{"formula": "monoclinic In8LuAs9", "sg": "Cm", "case": "middle dopant pair", "xc": "r²SCAN0+SOC", "computed maximum gap around the Fermi energy [eV]": 1.565, "computed E_LUMO − E_HOMO [eV]": 1.565}
{"formula": "brownmillerite In2Sr2O5", "sg": "Ima2", "case": "oxygen-site sulfur (site 1 of 3), 1-in-20 replacement", "xc": "hybrid DFT (HSE06)", "computed maximum gap around the Fermi energy [eV]": 2.344, "computed E_LUMO − E_HOMO [eV]": 2.344}
{"formula": "trigonal Bi2UO6", "sg": "P-3m1", "case": "bismuth-site antimony, 1-in-8 replacement", "xc": "DFT (PBEsol)", "computed maximum gap around the Fermi energy [eV]": 1.390, "computed E_LUMO − E_HOMO [eV]": 1.390}
{"formula": "ZnMn2SnO6", "sg": "R3", "case": "neutral Mn-on-Sn antisite, 40-atom cell", "xc": "SCAN0", "remark": "doubtful", "computed maximum gap around the Fermi energy [eV]": 2.316}
{"formula": "trigonal Al7GaSb8", "sg": "P3m1", "case": "aluminum-site titanium (site 3 of 7), 1-in-21 replacement", "xc": "DFT (r2SCAN)", "computed maximum gap around the Fermi energy [eV]": 0.447, "computed E_LUMO − E_HOMO [eV]": 0.000}
{"formula": "orthorhombic CaSr2NAs", "sg": "Imma", "case": "arsenic-site phosphorus, 1-in-8 replacement", "xc": "DFT (LDA)", "computed maximum gap around the Fermi energy [eV]": 0.300, "computed E_LUMO − E_HOMO [eV]": 0.300}
{"formula": "KNaLaNbO5", "sg": "P4/nmm", "case": "Ru substituting for Nb, 1 in 4", "xc": "hybrid DFT (HSE06)", "computed maximum gap around the Fermi energy [eV]": 2.828, "computed E_LUMO − E_HOMO [eV]": 2.828, "cell spin magnetic moment [μ_B]": 3}
{"formula": "trigonal CaH2CdO2Cl2", "sg": "P3m1", "xc": "sX-LDA", "computed maximum gap around the Fermi energy [eV]": 4.319, "computed E_LUMO − E_HOMO [eV]": 4.319}
{"formula": "monoclinic AlGaMg3N4", "sg": "Cc", "xc": "hybrid DFT (HSE06)", "computed maximum gap around the Fermi energy [eV]": 3.353, "computed E_LUMO − E_HOMO [eV]": 3.353}
{"formula": "alpha-PbO", "sg": "P4/nmm", "case": "lead-site manganese, 1-in-16 replacement", "xc": "hybrid DFT (HSE06)", "remark": "doubtful: the run may have ended in a false, metastable or unconverged electronic or spin state", "computed maximum gap around the Fermi energy [eV]": 1.597, "computed E_LUMO − E_HOMO [eV]": 0.459, "cell spin magnetic moment [μ_B]": 3, "highest spin magnetic moment among all atomic sites [μ_B]": 3.157, "experiment": "undoped PbO (tetragonal, P4/nmm): band gap 1.9 eV (indirect)"}
{"formula": "Cu2CdSnTe4", "sg": "I-42m", "xc": "DFT (PBEsol)", "computed maximum gap around the Fermi energy [eV]": 0.328, "computed E_LUMO − E_HOMO [eV]": 0.000}
{"formula": "Cd4HgS4Se", "sg": "P1", "xc": "r²SCAN+D3(BJ)-ATM", "computed maximum gap around the Fermi energy [eV]": 0.938, "computed E_LUMO − E_HOMO [eV]": 0.938}